## HfO2 (hafnium(IV) oxide) (No. 29), Ta-for-Hf substitution, in its lowest form at each charge
HSE06 hybrid DFT results
remark: not checked against measurements
(0/-) thermodynamic transition level above the valence band edge: 5.16 eV
linear pressure coefficient of ε(0/-1) − E_VBM: 20 meV/GPa
pressure coefficient of the (0/-1) transition level relative to the conduction band, as depth below the CBM: -12 meV/GPa

## AsH3 on clean amorphous InGaZnO4, coverage 0.86 per nm², intact
HSE06-D3//r2SCAN+rVV10 results
remark: not checked against measurements; one small patch, and a learned potential made the glass
adsorbate binding energy Eb (more negative = stronger binding): -1.06 eV

## amorphous SiO2 with 4.1 OH per nm², reaction Ru(dmbd)(CO)3 → Ru(dmbd)(CO)2* + CO (Ru(dmbd)(CO)3 = tricarbonyl(2,3-dimethylbutadiene)ruthenium) at a full inhibitor layer of acetic acid (bound by AcOH + OH* → C2H3O2* + H2O; 3.4 per nm²), less one molecule per cell,, 1.45 nm² cell, gas at 10 Pa
transition-state theory on optB88-vdW//r2SCAN+rVV10 results
remark: not checked against measurements; one patch of a glass that a learned potential made; the slab has a lower form; with estimated vibrations
log10 k_fwd (k_fwd in s⁻¹, adsorbed reactant) at 250 °C: -3.2

## a 2-atom Mo cluster on bare Si(100), with buckled dimers (p(2×2)), lowest form found, unreacted with the surface
HSE06+D3(BJ)//r2SCAN+rVV10 results
remark: the same calculation in r2SCAN+rVV10 missed its lab check; may include a change of the surface itself; rests on an intact structure that is metastable against reacting with the surface; the program warned about an electronic state
average adatom–adatom binding energy per atom of the cluster, isolated-adatom reference (positive = attractive): 0.70 eV
binding energy of one atom to the rest of the adsorbed cluster, relative to an isolated adatom (positive if bound): 1.39 eV
cluster binding energy per atom with respect to atoms in vacuum (> 0 if bound): 4.45 eV

## H/Ru(0001) (1 ML, fcc hollow), S atom (bonded to 3 Ru of the surface) of adsorbed atomic S, coverage 0.99 per nm²
r2SCAN ΔSCF on r2SCAN+rVV10 geometries results
remark: not checked against measurements
XPS chemical shift of S 2p3/2 vs. S bonded to 2 H in H2S(g) (adsorbate-free surface work function added): -3.68 eV
initial-state S 2p3/2 binding energy shift (vs. S bound to 2 H in gaseous H2S, work function of the adsorbate-free surface added): 1.04 eV
screening contribution to the S 2p3/2 binding energy shift with respect to S bound to 2 H in gaseous H2S, with the work function of the adsorbate-free surface added: -4.72 eV